Simulation summary

With r²SCAN, we obtain for Ge (Fd-3m) doped with 0.463 at.% substitutional Sn (2.0×10²⁰ cm⁻³) (periodic arrangement of neutral dopant atoms, undoped bulk r2SCAN cell dimensions, without spin-orbit coupling, E_CBM evaluated at L) (remark: the same calculation in HSE06 missed its lab check; other states lie between the host-like edges; the band edge that is followed isn't the host's outermost in this method) a theoretical change in the band gap on doping (between the host-like band edges) of 0.000 eV.
Calculations on the reaction F* + H* → HF(g) (recombinative desorption) at neighbouring atoms of two dimers in one row (Ge-F and Ge-H) on Si(001)-(2×1) with all other surface sites capped by H (slab model with a 2.36 nm² lateral cell) with transition-state theory on rev-vdW-DF2//r2SCAN+rVV10 (remark: r2SCAN+rVV10 missed its lab check on barriers; a state with two lone dangling bonds may have a lower, spin-polarized form; the products lie above the transition state) yield a log10 of the rate constant of crossing the barrier in s⁻¹ (400 °C) of 1.3, a log10 of the rate constant of crossing the barrier in s⁻¹ (600 °C) of 4.0, a log10 of the rate constant of crossing the barrier in s⁻¹ (800 °C) of 5.7 and a log10 of the rate constant of crossing the barrier in s⁻¹ (1000 °C) of 6.9.
Calculations on atomic Cl on the AlN(0001) surface with its top Al atoms 75% OH-capped and 25% H2O-capped (adsorbate density 1.00 nm^-2) with r2SCAN+rVV10 (remark: not checked against measurements; the slab has an unscreened polarization field; the surface is metastable, as it has a lower form; a bond of the surface opens) yield an adsorption energy (negative if bound) of -0.82 eV and an adsorption energy (against half a free Cl2 molecule) of 0.48 eV.
With r²SCAN, we obtain for O interstitial in amorphous InGaZnO4 (cooling rate 3 K/ps) (charge -1, with O bonded to In at 2.17 Å, Zn at 2.20 Å, In at 2.28 Å) (remark: a learned potential made the glass) a Bader charge of that O of -0.92 e.
With r2SCAN+rVV10, we obtain for In,Ta-codoped polar orthorhombic HfO2 (Pca2₁) with 12.5% In and 12.5% Ta on the cation sites (zero stress, one Hf24In4Ta4O64 SQS supercell, best unconstrained minimum-energy path found for switching 32 f.u.) (remark: not checked against measurements; the saddle is unconfirmed) a switching barrier of 50.3 meV per formula unit.
Calculations on Pd on Au's site next to a vacancy of Au in Au [Fm-3m] (in the lowest form on its migration path) with GGA-PBEsol (remark: a rival form or path lies close; this method missed its lab check) yield an isotropic principal value of the elastic dipole (positive if it expands the crystal) of -10.3 eV.
With r2SCAN with HSE06 band edges, we obtain for W_In in ordered In0.125Al0.875N [Cm] (alloy with an ordered atomic arrangement) (remark: a charge may not be stable) a lowest stable charge of -1 e.
With RPBE//rev-vdW-DF2, we obtain for the reaction Ir(acac)3* → Ir(acac)2* + acac* on Ir(111) precovered with 1.9 acac per nm² (1.61 nm² cell, acac: acetylacetonate) (remark: the barrier may be too high, as the path starts above the reactants' lowest state; DFT didn't follow the whole path; the reactant is unbound in this method, so this means little) an activation barrier from the adsorbed reactant of 5.53 eV.
Calculations on Mo(cyclo[CCHCHCHCH])Cp adsorbed on Mo(111) with r2SCAN+rVV10//rev-vdW-DF2 (remark: the same calculation in rev-vdW-DF2 missed its lab check) yield a formation energy (against Mo(s), CH4(g) and H2(g)) of 9.03 eV.
With ωB97M-V/SMD//B3LYP-D4, we obtain for the intermediate state in Si-Ge bond cleavage by HF(aq) in SiGe modeled as the cluster Si(GeH3)2F-GeH3 (3 further explicit waters, etchant at 1 mol/L, associative path; at this point: adduct) a Si-Ge Wiberg bond order (bond to the leaving group) of 0.95, an intrinsic atomic orbital charge on the central Si of 0.74 e and an intrinsic atomic orbital charge on the leaving Ge of 0.20 e.
With scalar-relativistic Hartree-Fock, we obtain for a neutral Mn atom interacting with a neutral Hg atom in vacuum (head-on approach along the lowest potential curve found, at the stated c.m. energy) (remark: not checked against measurements) a distance of closest approach (at 1 eV) of 2.557 Å, a distance of closest approach (at 3 eV) of 2.155 Å, a distance of closest approach (at 10 eV) of 1.775 Å, a distance of closest approach (at 30 eV) of 1.470 Å, a distance of closest approach (at 100 eV) of 1.146 Å and a distance of closest approach (at 300 eV) of 0.883 Å.
Calculations on the reaction Ru(C6H6)(chd)(g) + 12 HCOOH(g) → Ru(s) + 24 CO(g) + 19 H2(g) (chd: 1,3-cyclohexadiene) with rev-vdW-DF2 (remark: this method missed its lab check, putting depositions too far uphill) yield an electronic reaction energy of 28.67 eV, a reaction free energy with each gas at 1 bar (200 °C) of 3.64 eV, a reaction free energy with each gas at 1 bar (300 °C) of -0.54 eV and a reaction free energy with each gas at 1 bar (400 °C) of -4.74 eV.
Calculations on P at the Σ17(410)[001] STGB in fcc Cu (0.79 nm² per solute atom) with GGA-PBEsol (remark: only its sign in r2SCAN was checked against measurements) yield a Rice-Wang change in the work of separation per solute atom (negative if embrittling) (solute left where the cleavage finds it) of -0.69 eV.
Calculations on the reaction O-H* + SiMe3(NMe2) → O-SiMe3* + HNMe2 (SiMe3(NMe2) = (dimethylamino)trimethylsilane) on OH-terminated α-cristobalite SiO2(101) (single silanols, 4.9 OH/nm²) (1.63 nm² surface unit cell, gas-phase pressure of 10 Pa) with transition-state theory on HSE06-D3(BJ)//r2SCAN+rVV10 (remark: r2SCAN+rVV10 missed its lab check on sticking probabilities) yield a Arrhenius activation energy of the reaction from the adsorbed state (250 °C) of 0.73 eV, a log10 of the rate constant of the reaction from the adsorbed state in s⁻¹ (250 °C) of 4.4, a log10 of the reverse rate constant in s⁻¹ (250 °C) of 2.3 and a log10 of the reaction probability per collision (250 °C) of -4.4.
With ωB97M-V//ωB97X-D3(BJ), we obtain for the gas-phase dissociation InF3(NHMe2)⁺ (in loosely held pieces) → InF3 + HNMe2⁺ (remark: not checked against measurements) a dissociation energy at 0 K of 0.63 eV.
Calculations on the gas-phase reaction cyclo[CH(CH3)CH2CH2CH2CH2] → cyclo[C(CH3)CH2CH2CH2CH2] + H with RPBE//PBE0-D3(BJ) (remark: not checked against measurements) yield a reaction enthalpy at 298 K of 356.6 kJ/mol.